Calculated properties

1. (11-20)-oriented Sc<sub>4</sub>C<sub>2</sub>SSe surface [P-6m2, no. 187], t<sub>film</sub> = 3.4 Å: r2SCAN electron affinity 2.79 eV
2. Ag3CuCo2Sn2 [R-3m], neutral Sn vacancy, 32-atom cell: vdW-DF-C09 density of states within about 0.4 eV of the Fermi level 0.727 states/eV per atom, spin polarisation near the Fermi level -37.31 %, largest spin moment on one atom 0.997 μB
3. Ta<sub>2</sub>W<sub>3</sub>Mo<sub>2</sub> [C2/m, no. 12], Ta<sub>W</sub>[0] (14-fold site), supercell of 28 atoms: HISS density of states within about 0.4 eV of the Fermi level 0.435 states/eV per atom
4. (001)-oriented Zr<sub>6</sub>Ru<sub>5</sub>Pd surface [Immm, no. 71], t<sub>film</sub> = 13.8 Å: PBEsol density of states within about 0.2 eV of the Fermi level 0.660 states/eV per atom
5. Ti2RuRh [Fm-3m], (110) surface, 8.6 Å film: PBEsol surface energy 2.22 J/m²
6. Hf<sub>3</sub>Ta<sub>4</sub>NbC<sub>8</sub> [Cm, no. 8], N<sub>C</sub> (site 2 of 8), 1 in every 24 substituted: r2SCAN lattice constant a 5.538 Å, lattice constant b 3.196 Å, lattice constant c 20.99 Å, mean distance from the doped site to its 6 nearest neighbours 2.299 Å, change in volume per atom -0.165 %
7. Mn<sub>2</sub>Ni<sub>4</sub>Zn<sub>3</sub> [C2/m, no. 12]: MACE-MPA-0 (machine-learned potential) (remark: without LO-TO splitting) top optical phonon 239 cm⁻¹
8. Fe5Pt [R-3m], (11-20) surface, 3.9 Å film: r2SCAN (remark: not the ground state) density of states within about 0.2 eV of the Fermi level 0.795 states/eV per atom, largest spin moment on one atom 3.258 μB